First-principles data

crystal, space group, theory, result
trigonal K3Ti2NbO8, "P-3m1, trigonal", DFT (r2SCAN), quadrupole coupling size (Nb) 9.20 MHz; highest NQR line (Nb) 1.53 MHz
monoclinic V6Cr2Al, "C2/m, monoclinic", DFT (r2SCAN), quadrupole coupling size (Al) 1.69 MHz; highest NQR line (Al) 0.505 MHz